VN on top of AlGaSb2(001) by r²SCAN with HSE06 band edges (remark: this method failed a lab check: a barrier's change between two contacts on one III–V crystal; this method failed a lab check: a barrier's change between two nitrides or other such compounds on Si or Ge) -> n-type Schottky barrier 0.56 eV, p-type Schottky barrier 0.29 eV
V2AlC on top of 4H-SiC(0001) by r²SCAN with HSE06 band edges (remark: this method failed its lab check) -> n-type Schottky barrier 0.51 eV, p-type Schottky barrier 2.63 eV
Ta2AlC on Ge(001) by r²SCAN with HSE06 band edges (remark: this method failed its lab check) -> n-type Schottky barrier 0.49 eV, p-type Schottky barrier 0.16 eV
Immm V3B4(001) on F-43m VFeSb(110) by r²SCAN+rVV10 with HSE06 band edges (remark: this method failed a lab check: a barrier's change between two metals on one substrate) -> n-type Schottky barrier 0.63 eV, p-type Schottky barrier 0.81 eV
ScP on 4H-SiC(000-1) by r²SCAN with HSE06 band edges (remark: this method failed its lab check) -> n-type Schottky barrier 2.08 eV, p-type Schottky barrier 1.06 eV
ZrZn on top of H-terminated diamond(100) by r²SCAN with HSE06 band edges (remark: this method failed its lab check) -> n-type Schottky barrier 4.89 eV, p-type Schottky barrier 0.41 eV
Zr5Ge3 on GaP(001) by r²SCAN with HSE06 band edges (remark: this method failed its lab check) -> n-type Schottky barrier 1.13 eV, p-type Schottky barrier 1.11 eV
AuSn(10-11) (P63/mmc) on KPrTe2(10-14) (R-3m) by r²SCAN+rVV10 with HSE06 band edges (remark: this method failed a lab check: a barrier's change between two metals on one substrate; 4f levels left out) -> n-type Schottky barrier 0.58 eV, p-type Schottky barrier 1.02 eV